Simulation summary

Q: What does hybrid DFT (HSE06) give for a nitrogen dopant on a silicon site in zinc-blende Si0.5Ge0.5 (an ordered alloy, charge 0, spin 1/2, about Td symmetry, nucleus: Ge with 4 Si at 2.40 Å, 5.71 Å from the atom with the most spin, mean of 12 alike) (remark: the isotropic part lacks core polarization)?
A: The principal ⁷³Ge hyperfine value (smallest in size) is -1.36 MHz, the principal ⁷³Ge hyperfine value (middle in size) is -1.36 MHz and the principal ⁷³Ge hyperfine value (largest in size) is -1.40 MHz.